{"formula": "CaC2-type BaO2", "xc": "HSE06", "calculated band gap E_g [eV]": 3.82}
{"formula": "cesium silver sulfide CsAg3S2", "sg": "C2/m, No. 12", "xc": "r²SCAN", "D_calc [g/cm3]": 5.89, "signed distance to the hull of all other phases (positive above) [meV atom⁻¹]": 21, "cohesion energy [eV per atom]": 3.04}